Calculated properties

At the DFT (PBEsol) level, InAlSc2Y2N6 (P2/m) shows an elastic Debye temperature θD of 640.5 K.

At the DFT (PBE) level, AlGaInN3 (P3m1) shows an elastic Debye temperature θD of 545.7 K.

At the PET-OMat-S (machine-learned potential) level, W3ZrO8 (P1) (remark: doubtful: it relaxed to a cell whose proportions differ from the given one's by over 8%) shows an elastic Debye temperature θD of 473.0 K.

According to DFT (PBEsol), In3PSb2 (Imm2) has an elastic Debye temperature θD of 220.8 K.

According to DFT (PBEsol), indium(III) antimonide-I (remark: doubtful: the k-mesh, or the interpolation on it, may be too coarse) has an elastic Debye temperature θD of 156.3 K. Experiment gives it a Debye temperature of 203 K (zincblende, 300 K).

At the DFT (PBE) level, zinc-blende SiGe shows an elastic Debye temperature θD of 453.8 K.

According to PET-MAD-S 1.6 (machine-learned potential), In4AlPAs4 (R3m) has an elastic Debye temperature θD of 260.9 K.

According to MACE-MPA-0+D3(BJ) (machine-learned potential), Sc2Lu5LaO12 (Cm) has an elastic Debye temperature θD of 377.3 K.

At the SevenNet-0+D3(BJ) (machine-learned potential) level, AlGa2ScO6 (R3) shows an elastic Debye temperature θD of 633.2 K.

According to MACE-MPA-0 (machine-learned potential), In2GaAsSb2 (Imm2) has an elastic Debye temperature θD of 201.1 K.

At the rigid-ion Morse (force field) level, SnSiGeO6 (P1) shows an elastic Debye temperature θD of 246.2 K.

According to PET-MAD-S 1.6 (machine-learned potential), PbCsCl2F (Cmmm) has an elastic Debye temperature θD of 168.2 K.

According to DFT (PBE), ZnCdMg2O4 (P3m1) has an elastic Debye temperature θD of 389.0 K.

According to DFT (PBE), IrNi (P4/mmm) has an elastic Debye temperature θD of 401.6 K.

According to PET-OMat-S (machine-learned potential), In2SbAs (P-4m2) has an elastic Debye temperature θD of 205.7 K.

According to SevenNet-0+D3(BJ) (machine-learned potential), Ti3ZrS4O4 (Cm) has an elastic Debye temperature θD of 273.2 K.

At the MACE-MPA-0 (machine-learned potential) level, Y4O4TeSe (Cmmm) shows an elastic Debye temperature θD of 258.4 K.

At the MACE-MPA-0 (machine-learned potential) level, Mg4S3Te (Amm2) shows an elastic Debye temperature θD of 267.1 K.

At the DFT (PBEsol) level, BaSrZnTeO6 (F-43m) shows an elastic Debye temperature θD of 453.5 K.

According to PET-OMat-S (machine-learned potential), L12 PdAu3 (Pm-3m) has an elastic Debye temperature θD of 153.0 K.

According to DFT (r2SCAN), GaAlNAs (P2221) has an elastic Debye temperature θD of 467.3 K.

At the DFT (PBEsol) level, SnGeSi2O8 (P1) shows an elastic Debye temperature θD of 324.9 K.

At the DFT (PBEsol) level, In4PSb3 (Pmm2) (remark: doubtful) shows an elastic Debye temperature θD of 210.4 K.

According to DFT (PBE), Zn2SO (P-4m2) has an elastic Debye temperature θD of 365.6 K.